Calculated properties

We ran CCSD(T)//ωB97X-D3(BJ) on gaseous RuOF (name: fluorooxoruthenium) (remark: not checked against measurements; a ground state's spin is unsure; this method's vertical and adiabatic electronic energies are in an impossible order, so at least one is poor) and found that its EA_vert is 2.02 eV and its adiabatic EA is 1.89 eV. We ran ωB97M-V//ωB97X-D3(BJ) on gaseous Cr(CO)4(SMe2) (name: tetracarbonyl(dimethyl sulfide)chromium) (remark: not checked against measurements) and found that its EA_vert is 0.95 eV, its adiabatic EA is 1.16 eV and its first VDE of the corresponding monoanion is 1.53 eV. We ran PBE0-D3(BJ)//ωB97X-D3(BJ) on gaseous TiF3(NH3) (name: amminetrifluorotitanium) (remark: not checked against measurements; this method's vertical and adiabatic electronic energies are in an impossible order, so at least one is poor) and found that its EA_vert is 0.22 eV.